- (111) Ir3 Mn1 surface (Pm-3m, no. 221), 8.7 Å film: r2SCAN meta-GGA surface energy σ 2.31 J/m^2
- (001) Au1 Ba2 O4 surface (I4/mmm, no. 139), 12.9 Å film: DFT (PBEsol) surface energy σ 0.53 J/m^2